Calculated properties

1. yellow indium(III) iodide, under biaxial strain of +3% in the (001) plane, other dimensions fixed: r2SCAN+D3(BJ) avg. NN distance r_NN 2.720 Å, smallest first-neighbour distance of indium 2.671 Å, maximum distance from In to its first-shell neighbors 2.869 Å
2. TaNbMoP3 (#38), uniaxial strain ∥ [100]: +2%, transverse dimensions constant: DFT (PBEsol) density of states N(E) averaged over approximately E_F ± 0.4 eV 0.363 states/eV per atom, total energy per atom referenced to zero strain 7.784 meV atom⁻¹, longitudinal stress in uniaxial tension (+) or compression (−) 8.365 GPa
3. MoReS4, sheet: DFT (PBE) density of states N(E) averaged over approximately E_F ± 0.2 eV 0.489 states/eV per atom
4. MgCd2TeO6 (Fm-3m): SevenNet-l3i5 (machine-learned potential) E_f -1.24 eV per atom
5. Ni2CuSn (#225), uniaxial strain ε = +2.4% along [111]: DFT (PBE) unit-cell parameter a 6.017 Å, mass density 9.143 g/cm3, avg. NN distance r_NN 2.584 Å, smallest first-neighbour distance of copper 2.581 Å, maximum distance from Cu to its first-shell neighbors 2.679 Å, strain averaged over the two transverse directions -0.623 % [measured: unstrained Ni2CuSn (D0_3, Fm-3m): a = 5.934 Å]
6. rosiaite-type strontium metaantimonate: DFT (PBE) orientationally averaged effective hole mass (harmonic average) 3.696 m0
7. Mn2AlSb (#4), uniaxial strain ε = -1% along [001]: MACE-MPA-0 (machine-learned potential) total energy per atom referenced to zero strain 0.625 meV atom⁻¹, longitudinal stress in uniaxial tension (+) or compression (−) -1.342 GPa
8. ScGa3N4 (P-6m2), at 6 GPa: DFT (PBE) average volume per atom 11.5 Å³/atom
9. BaAlSiH (#156), (0001) biaxial strain, ε = -0.5%: DFT (PBE) (remark: without LO-TO splitting) ω_max(Γ) 1241 1/cm
10. Fe6PtPd (#123): DFT (PBEsol) magnetic moment per atom 2.07 μ_B/atom
11. NaV2O4 (#59): PBE+U E_f -2.42 eV per atom
12. 1T-platinum diselenide (#164), (0001) biaxial strain, ε = -1.5%: PBE+D3(BJ) density of states N(E) averaged over approximately E_F ± 0.2 eV 0.243 states/eV per atom, total energy per atom referenced to zero strain 5.415 meV atom⁻¹, mean in-plane stress σ_∥ (positive = tensile) -2.933 GPa
13. CaMnO3 (I4/mcm): DFT (PBE) unit-cell parameter a 5.253 Å, c-axis lattice parameter 7.636 Å, mass density 4.508 g/cm3, avg. NN distance r_NN 2.002 Å
14. Pb3Hf3N8 (#44): DFT-LDA (remark: doubtful: it includes the strain energy of another functional's geometry) E_f -0.55 eV per atom
15. sodium bismuth sulfide (#141), (001) biaxial strain, ε = +1%: PET-MAD-S 1.6 (machine-learned potential) average volume per atom 23.8 Å³/atom
16. NaCuMgTe2 (#115): DFT (PBEsol) calculated E_gap 1.01 eV
17. HfPtS4 (#10), under biaxial strain of -3.6% in the (100) plane, other dimensions fixed: LDA (VWN) calculated E_gap 0.36 eV
18. InAlO3 (C2/m): r2SCAN meta-GGA calculated direct gap E_g,dir 3.379 eV
19. Sc3TiAl2O9 (#123): DFT (PBEsol) (remark: doubtful) density of states N(E) averaged over approximately E_F ± 0.4 eV 0.217 states/eV per atom
20. Y2Sc5GaN8 (P4/mmm): r2SCAN meta-GGA lowest zone-center optical phonon frequency (negative if imaginary) -167.8 1/cm
21. LaAgCu (#187): vdW-DF calculated E_gap 0.00 eV
22. BiOF (R-3m), -3.6% biaxial strain in the (0001) plane: DFT (PBEsol) calculated direct gap E_g,dir 3.078 eV [measured: unstrained BiOF (P4/nmm): band gap 3.6 eV (direct)]
23. manganese(II) chloride (#12), uniaxial strain ε = +2% along [100]: DFT-LDA magnetic moment per atom 0.00 μ_B/atom
24. GeSiC2 (#156), (11-20) biaxial strain, ε = +2.4%: MACE-MPA-0 (machine-learned potential) total energy per atom referenced to zero strain 16.92 meV atom⁻¹, mean in-plane stress σ_∥ (positive = tensile) 9.539 GPa